Computed values

| crystal | symmetry | system | functional | result | expt. |
|---|---|---|---|---|---|
| cadmium orthogermanate | Pbam | - | HSE06 hybrid DFT | calculated band gap E_g 2.21 eV | Cd2GeO4 (amorphous): optical gap = 3.4 eV |
| ThSnS3 | P21/m | - | HSE06 hybrid DFT | ΔH_f -1.44 eV per atom | - |
| C6H8FNO2 | P41 | - | r2SCAN+D3(BJ)-ATM | calculated band gap E_g 5.94 eV | - |
| CoRhV2 | P4/mmm | - | HSE06 hybrid DFT | lowest q = 0 optical phonon frequency ν_opt (minus sign if imaginary) 100.5 cm⁻¹ | - |
| CdAg3KC6N6 | P312 | - | HSE06 hybrid DFT | cell volume per atom 21.7 Å³ per atom | - |
| Ba3SiS | Imma | - | MACE-MPA-0+D3(BJ) (machine-learned potential) | shear modulus (VRH average) 8.23 GPa; E_VRH 22.72 GPa; polycrystalline Poisson's ratio ν (Hill average) 0.380; polycrystalline longitudinal elastic wave velocity v_l 3.264 km s⁻¹; polycrystalline transverse sound velocity 1.435 km s⁻¹; Θ_D (elastic) 141.9 K | - |
| TiCa2O4 | I4/mmm | - | r2SCAN meta-GGA | calculated band gap E_g 2.37 eV | - |
| MoW5Nb4 | P4/mmm | uniaxial strain ε = -1.6% along [100] | PET-OMat-S (machine-learned potential) | cell volume per atom 16.8 Å³ per atom | - |
| Sc2CoO | R-3m | - | BEEF-vdW | cell volume per atom 13.9 Å³ per atom | - |
| Pt4RhV3 | Amm2 | at p = 12 GPa | r2SCAN meta-GGA | cell volume per atom 13.6 Å³ per atom | - |
| Co3PtNi4 | P4/mmm | - | r2SCAN meta-GGA | DOS within ~0.2 eV of E_F 0.936 states/eV per atom; spin polarization ratio near the Fermi energy -66.74 %; maximum site-projected spin moment 1.965 μ_B | - |
| Zn2Cd5S6Se | R3m | uniaxial strain ε = -2% along [0001] | GGA-PBEsol | cell volume per atom 23.5 Å³ per atom | - |